Calculations on Al3Sc thermal ALD on Al/Sc-terminated Al3Sc(111) using sequential ScI3, Al(N(CH3)2)3 and H2 pulses (doses: 10 Pa for 2 s then 100 Pa for 10 s then 100 Pa for 10 s, with 5 s purges) with a mean-field microkinetic model on rev-vdW-DF2 (worse than guessing on published processes) (remark: this model missed its lab check; saturation is unsure, as dense layers rebuild the surface; no growth of Al3Sc, with solid C favoured; that may be false, as this functional puts deposition too far uphill) yield a net Al loading per cycle at T = 400 °C of 0.14 atoms/nm² and a net Sc loading per cycle at T = 400 °C of 0.047 atoms/nm². Calculations on thermal RuAl ALD on RuAl(100) with Al termination (first precursor RuO4, second precursor Al(CH3CH(CH2)CH3)3) (doses: 10 Pa for 2 s then 100 Pa for 10 s, with 5 s purges) with a mean-field microkinetic model on optB88-vdW//rev-vdW-DF2 (worse than guessing on published processes) (remark: this model missed its lab check; saturation is unsure, as dense layers rebuild the surface; no growth of RuAl, with solid Al2O3 favoured; that may be false, as this functional puts deposition too far uphill; the co-reactant alone keeps depositing its own metal; not yet steady) yield a net Al loading per cycle at T = 100 °C of 0.00 atoms/nm², a net Ru loading per cycle at T = 100 °C of 0.0076 atoms/nm², a net Al loading per cycle at T = 300 °C of -0.017 atoms/nm² and a net Ru loading per cycle at T = 300 °C of 0.00 atoms/nm². With a mean-field microkinetic model on optB88-vdW//rev-vdW-DF2 (worse than guessing on published processes), we obtain for thermal ALD of CoAl on Al/Co-terminated CoAl(110) from Co(iPr-dad)2, then Al(C2H5)3 (doses: 10 Pa for 2 s then 100 Pa for 10 s, with 5 s purges, iPr-dad: 1,4-diisopropyl-1,4-diazabutadiene) (remark: this model missed its lab check; the model has no sink for the precursor's carbon, so any that stays limits growth; no growth of CoAl, with solid C favoured; that may be false, as this functional puts deposition too far uphill) a net Al loading per cycle at T = 100 °C of 0.00 atoms/nm² and a net Co loading per cycle at T = 100 °C of 0.00 atoms/nm². With a mean-field microkinetic model on r2SCAN+rVV10//rev-vdW-DF2 (worse than guessing on published processes), we obtain for TaBr5/Al(CH3)3/H2 thermal ALD of Al3Ta (dosed in that order) on Al-terminated Al3Ta(110) (doses: 10 Pa for 2 s then 100 Pa for 10 s then 100 Pa for 10 s, with 5 s purges) (remark: this model missed its lab check; saturation is unsure, as dense layers rebuild the surface; the cycles deposit an excess of the co-reactant's metal, off the film's composition, with solid C favoured; the amount may depend on the film's assumed reach; the co-reactant alone keeps depositing its own metal) a net Al loading per cycle at T = 400 °C of 59 atoms/nm² and a net Ta loading per cycle at T = 400 °C of 4.1 atoms/nm². Calculations on thermal ALD of TiAl on Al-terminated γ-TiAl(110) from TiCl4, then AlCl3, then H2 (doses: 10 Pa for 2 s then 100 Pa for 10 s then 100 Pa for 10 s, with 5 s purges) with a mean-field microkinetic model on r2SCAN+rVV10//rev-vdW-DF2 (worse than guessing on published processes) (remark: this model missed its lab check; saturation is unsure, as dense layers rebuild the surface; the slab's lower magnetic state isn't used; no growth of TiAl; that may be false, as this functional puts deposition too far uphill; not yet steady; the outcome rests on a by-product's vapour pressure, which is very unsure) yield a net Al loading per cycle at T = 200 °C of -0.011 atoms/nm² and a net Ti loading per cycle at T = 200 °C of -0.011 atoms/nm². Calculations on the thermal ALD process for Al3Ti with TiI4 as the first precursor and AlH(CH3)2 as the second reactant on Al-terminated Al3Ti(110) (doses: 10 Pa for 2 s then 100 Pa for 10 s, with 5 s purges) with a mean-field microkinetic model on optB88-vdW//rev-vdW-DF2 (worse than guessing on published processes) (remark: this model missed its lab check; saturation is unsure, as dense layers rebuild the surface; the cycles deposit an excess of the co-reactant's metal, with solid C favoured; the co-reactant alone keeps depositing its own metal) yield a net Al loading per cycle at T = 400 °C of 630000 atoms/nm² and a net Ti loading per cycle at T = 400 °C of 0.00 atoms/nm². Calculations on thermal ALD of CuAl2 on Al-terminated θ-CuAl2(001) from Cu(hfac)2, then Al(CH3)3 (doses: 10 Pa for 2 s then 100 Pa for 10 s, with 5 s purges, hfac: hexafluoroacetylacetonate) with a mean-field microkinetic model on rev-vdW-DF2 (worse than guessing on published processes) (remark: this model missed its lab check; the precursor already loosens a ligand as it lands; the model has no sink for the precursor's carbon, so any that stays limits growth; saturation is unsure, as dense layers rebuild the surface; no growth of CuAl2, with solid C favoured; that may be false, as this functional puts deposition too far uphill) yield a net Al loading per cycle at T = 300 °C of 0.00 atoms/nm² and a net Cu loading per cycle at T = 300 °C of 0.00 atoms/nm². Calculations on thermal atomic layer deposition of NiAl from Ni(CO)4 followed by Al(CH3)3 on the mixed Al/Ni-terminated NiAl(110) surface (doses: 10 Pa for 2 s then 100 Pa for 10 s, with 5 s purges) with a mean-field microkinetic model on optB88-vdW//rev-vdW-DF2 (worse than guessing on published processes) (remark: this model missed its lab check; growth from the precursor alone may be false; the model has no sink for the precursor's carbon, so any that stays limits growth; saturation is unsure, as dense layers rebuild the surface; no growth of NiAl, with solid C favoured; that may be false, as this functional puts deposition too far uphill; the precursor alone deposits more if its residues can form a compound; not yet steady) yield a net Al loading per cycle at T = 300 °C of 0.052 atoms/nm², a net Ni loading per cycle at T = 300 °C of 0.034 atoms/nm², a net Al loading per cycle at T = 400 °C of 0.20 atoms/nm² and a net Ni loading per cycle at T = 400 °C of 0.0061 atoms/nm².